With DFT (r2SCAN), we obtain for Ca4AuIn3 (P4/mmm) a 450 nm reflectance of 52 %, a 550 nm reflectance of 56 %, a 633 nm reflectance of 66 % and a 650 nm reflectance of 68 %.